DFT results

We ran r²SCAN on an O vacancy with added 2 F near the interface of monoclinic HfO2(001) on amorphous SiO2 (0.6 Å into the amorphous SiO2 from interface 1) (remark: one site in one model; shallow levels aren't counted) and found that its most stable charge state for E_F at the valence band maximum of monoclinic HfO2 is 2 e and its stable q for E_F = CBM of monoclinic HfO2 is -2 e.